Calculated properties

[DFT-r2SCAN] FrRb2Br3 in #164, neutral vacant Br site (next to 3 Fr and 3 Rb), 24 atoms per supercell, pure elements as reference: defect formation energy = 4.4 eV
[MS-B86bl] Pd3In in #194, neutral In-on-Pd antisite defect, palladium-rich, 24 atoms/cell (remark: doubtful: it includes the strain energy of another functional's geometry): defect formation energy = 0.7 eV
[N12] Y4RuNi3 in P4/mmm, neutral Ru-on-Ni antisite (site 1 of 2), 32-atom cell, from the pure elements (remark: doubtful: it includes the strain energy of another functional's geometry): defect formation energy = 0.1 eV
[DFT-r2SCAN] CaGa2SiN4 in #121, neutral vacant Si site, 32 atoms per supercell, pure elements as reference: defect formation energy = 11.1 eV